1. ordered Hf0.5Ti0.5O2(010) surface (P21212), film thickness 5.1 Å: rSCAN ionization energy 7.08 eV
2. GeSSe (P3m1), nanosheet, 1L nanosheet: PBE+D3(BJ) formation energy -0.15 eV per atom
3. Ge2Sb2Se5 (P-3m1), nanosheet, N = 2 layers: rev-vdW-DF2 ionization energy 5.15 eV
4. Al2NP(11-20) surface (R3m), film thickness 5.2 Å: PBE+D3 electron affinity 4.38 eV
5. CdBeSeTe (P3m1), Sb substituting for Te, 1 in 9: WC (remark: doubtful: it includes the strain energy of another functional's geometry) substitution energy 1.72 eV
6. FeB-type hafnium monosilicide: DFT-PBEsol formation energy -0.90 eV per atom; vs experiment: formation enthalpy -34 kcal/mol (298 K, listed as formation energy)
7. tantalum vanadium nitride TaVN (P4/nmm), (100) face, film thickness 7.6 Å: DFT-PBEsol mean distance to the nearest neighbour 2.039 Å, distance between the film's outermost nuclei 6.174 Å, shortest distance between two atoms 1.918 Å
8. willemite-II silicon nitride, neutral Si vacancy (VSi), 28 atoms per supercell: DFT (LDA) net spin moment of the cell 4 μB, largest spin moment on one atom 0.428 μB
9. Sn3SSe5 (Cm), sheet, 1 layer: r2SCAN+D3(BJ) (remark: doubtful) ionization energy 6.30 eV
10. ordered Cd0.25Zn0.75S0.75Se0.25 (R3m): HSE06@PBE calculated widest gap near the Fermi level 2.568 eV, calculated gap between filled and empty levels 2.568 eV
11. Ta2N (ditantalum nitride) (I41/amd), (110) face, film thickness 4.6 Å: DFT-PBEsol mean distance to the nearest neighbour 2.019 Å, distance between the film's outermost nuclei 3.098 Å, shortest distance between two atoms 1.955 Å
12. magnesium titanium tin oxide Mg2TiSn3O10 (Cm): DFT (r2SCAN) (remark: doubtful: it includes the strain energy of another functional's geometry) energy of mixing from MgTi2O5 and MgSn2O5 in the Cmcm structure 17.73 meV/atom
13. ordered AlP0.75As0.25 (R3m): DFT-PBEsol volume 21.1 Å³ per atom
14. TaWSe2Te2 (P3m1): r2SCAN+D3(BJ) (remark: doubtful: the average over energy may be far from the value at the Fermi level itself, and can even change the other way) density of states within about 0.4 eV of the Fermi level 0.386 states/eV per atom
15. Pd (palladium), (10-10) surface slab, approximately 9 Å thick, with Ni on the outermost Pd sites: DFT-PBEsol work function 4.97 eV
16. lanthanum ruthenium silicide LaRuSi (P4/nmm), Ni on the Ru site (NiRu), 1 in every 8 substituted: SCAN density of states within about 0.4 eV of the Fermi level 0.563 states/eV per atom